First-principles data

Formula & Space group & Functional & Result \\
\hline
Rh2 V1 Zn1 & Fm-3m & r2SCAN meta-GGA & nearest neighbours (Rh–Zn) 2.59 Å; nearest neighbours (V–Rh) 2.59 Å \\
HfNb2Mo3 & P4/mmm & r2SCAN meta-GGA & formation energy -0.07 eV/atom \\
B4 Co4 La1 Y1 & P4/mmm & r2SCAN meta-GGA & elastic constant (C11) 325 GPa; elastic constant (C12) 98.6 GPa; elastic constant (C13) 79.1 GPa; elastic constant (C33) 202 GPa; elastic constant (C44) 80.9 GPa; elastic constant (C66) 149 GPa \\
Ag1 N1 Sc1 Zr2 & P4/mmm & r2SCAN meta-GGA & states at the Fermi level 0.46 per eV per atom \\
CrUS4 & P2/m & r²SCAN+rVV10 & mean Bader basin volume (Cr) 10.1 Å³; mean Bader basin volume (U) 18.1 Å³; mean Bader basin volume (S) 26.6 Å³ \\
H6 Li4 Mn1 & Im-3m & HSE06 hybrid DFT & sizes of the largest moments within atomic spheres (Mn) 0.76 μB \\
Mn6O5F7 & C2 & r²SCAN+U & elastic constant (C44) 46.8 GPa; elastic constant (C55) 56.8 GPa; elastic constant (C66) 39.7 GPa; elastic constant (C15) 6.1 GPa; elastic constant (C25) 47.7 GPa; elastic constant (C35) 27.8 GPa \\
Al3 Pd1 Sc2 & R-3m & r2SCAN meta-GGA & states at the Fermi level per eV per atom of its element (Sc 3d) 1.10; states at the Fermi level per eV per atom of its element (Pd 4d) 0.22; states at the Fermi level per eV per atom of its element (Al 3p) 0.27 \\
Ni1 Rh1 Zn3 & Cmcm & r2SCAN meta-GGA & width of hyperbolic range 0.00 eV; mean interband ε2 from 800 to 2500 nm 37 \\
O15 Ti8 & P1 & HSE06 hybrid DFT & calculated band gap 1.16 eV \\
Cu2 Fe1 Zn1 & P4mm & r2SCAN meta-GGA & electrons per atom (filled shells, Fe 3d) 6.8; band centre from the Fermi level (filled shells, Fe 3d) -2.76 eV; electrons per atom (filled shells, Cu 3d) 9.8; band centre from the Fermi level (filled shells, Cu 3d) -3.17 eV; electrons per atom (filled shells, Zn 3d) 10; band centre from the Fermi level (filled shells, Zn 3d) -7.74 eV \\
Mn1 O11 P4 & P2$_1$/c & r²SCAN+U & largest spin moment within a sphere 4.29 μB; best other order less best altermagnet 0.0 meV per magnetic atom \\